DFT results

1. Ba2LaVO6 (space group C2/m): r²SCAN (remark: doubtful: it includes the strain energy of another functional's geometry) ΔH_f -3.11 eV atom⁻¹
2. orthorhombic AuCuSn2 (space group Imm2): SevenNet-0 (machine-learned potential) wavenumber of the lowest-lying optical phonon at the Brillouin zone centre (negative if imaginary) 19.67 cm^-1
3. NaLiTaVO6 (space group R3), +2.4% biaxial strain in the (11-20) plane: LDA lattice parameter c 13.68 angstrom, crystallographic density D_x 5.628 g/cm^3, mean nearest-neighbor separation 1.875 angstrom, d_min(V–first shell) 1.723 angstrom, maximum first-shell bond length around vanadium 1.762 angstrom, (11-20) out-of-plane strain -1.663 %
4. trigonal HfZrSO (space group P3m1): SevenNet-0 (machine-learned potential) ΔH_f -1.75 eV atom⁻¹